Calculated properties

1. vapor-phase conversion of SiH(OCH3)3 and AlH3 into SiH2(OCH3)2 and AlH2(CH3O) by exchange of ligands: transition-state theory with Eckart tunneling on CCSD(T)//ωB97X-D3(BJ) (remark: not checked against measurements; overstated, as the saddle lies below the reactants) log₁₀ of the rate coefficient in cm³ molecule⁻¹ s⁻¹ at 100 °C in the high-pressure limit -9.9, log₁₀ of the rate coefficient in cm³ molecule⁻¹ s⁻¹ at 200 °C in the high-pressure limit -10.7, log₁₀ of the rate coefficient in cm³ molecule⁻¹ s⁻¹ at 300 °C in the high-pressure limit -11.3, log₁₀ of the rate coefficient in cm³ molecule⁻¹ s⁻¹ at 400 °C in the high-pressure limit -11.6